DFT results

Compound & Space group & Method & Remark & Formation energy [eV/atom] \\
\hline
Li2NbPO6 & #148 & r2SCAN+D3(BJ)-ATM & - & -2.47 \\
CuZn2GaTe4 & #121 & r2SCAN+D3(BJ)-ATM & - & -0.43 \\
Ga3PSb2 & Pmm2 & DFT-HSE06 & doubtful: it includes the strain energy of another functional's geometry & -0.29 \\
Zn2HfO4 & #12 & DFT-HSE06 & - & -2.38 \\
WCoP & #189 & DFT-r2SCAN & - & -0.38 \\
HfSSe & #12 & r2SCAN+rVV10 & - & -1.70 \\
SnGeSSe3 & #6 & PET-OMAD-S+D3(BJ) (machine-learned potential) & - & -0.31 \\
Na4CuI5 & #71 & DFT-r2SCAN & - & -1.27 \\
Pd9AlSn2 & #164 & PET-OMAD-S (machine-learned potential) & - & -0.58 \\
CsPdCl3 & C2/m & DFT-PBEsol & - & -1.17 \\
Mo3S5Se & #146 & rVV10 & - & -0.74 \\
BaMg2H6 & #123 & DFT-HSE06 & - & -0.37 \\
InBPAs & #25 & revTPSS & doubtful: it includes the strain energy of another functional's geometry & 0.07 \\
AlAgCu4 & #216 & r2SCAN-L & - & 0.01 \\
Hf2V3Ni & #166 & DFT-HSE06 & - & -0.12 \\
Ba2SrCu3O6 & C2/m & TM & doubtful: it includes the strain energy of another functional's geometry & -1.73 \\